{"compound": "rhombohedral RbLuSe₂", "space_group": "R-3m, No. 166", "system": "absolute temperature 600 K", "method": "r2SCAN+rVV10", "ω at 50% κph accumulation (100 nm grains) [1/cm]": 55, "ω at 90% κph accumulation (100 nm grains) [1/cm]": 108}
{"compound": "monoclinic ordered MnSe₁.₅S₀.₅", "space_group": "Pm, No. 6", "system": "absolute temperature 600 K", "method": "r2SCAN+rVV10", "ω at 50% κph accumulation (100 nm grains) [1/cm]": 73, "ω at 90% κph accumulation (100 nm grains) [1/cm]": 119}
{"compound": "trigonal Ba₃Bi₂", "space_group": "P-3m1, No. 164", "system": "absolute temperature 300 K", "method": "r2SCAN+rVV10", "ω at 50% κph accumulation (100 nm grains) [1/cm]": 32, "ω at 90% κph accumulation (100 nm grains) [1/cm]": 68}
{"compound": "CdZnS2", "space_group": "Pna21", "system": "at 300 K", "method": "r2SCAN", "ω at 50% κph accumulation (100 nm grains) [1/cm]": 49, "ω at 90% κph accumulation (100 nm grains) [1/cm]": 123}
{"compound": "Sr3Al3TaSi2O14", "space_group": "P321", "system": "at 300 K", "method": "r2SCAN", "ω at 50% κph accumulation (100 nm grains) [1/cm]": 71, "ω at 90% κph accumulation (100 nm grains) [1/cm]": 345}
{"compound": "monoclinic Ni₅O₈", "space_group": "C2/m, No. 12", "system": "absolute temperature 600 K", "method": "r2SCAN+U", "ω at 50% κph accumulation (100 nm grains) [1/cm]": 117, "ω at 90% κph accumulation (100 nm grains) [1/cm]": 279}
{"compound": "Cd4ZnO5", "space_group": "R3m", "system": "at 300 K", "method": "r2SCAN", "ω at 50% κph accumulation (100 nm grains) [1/cm]": 60, "ω at 90% κph accumulation (100 nm grains) [1/cm]": 147}
{"compound": "trigonal Sr₃Ga₃SbSi₂O₁₄", "space_group": "P321, No. 150", "system": "absolute temperature 300 K", "method": "r2SCAN", "ω at 50% κph accumulation (100 nm grains) [1/cm]": 68, "ω at 90% κph accumulation (100 nm grains) [1/cm]": 271}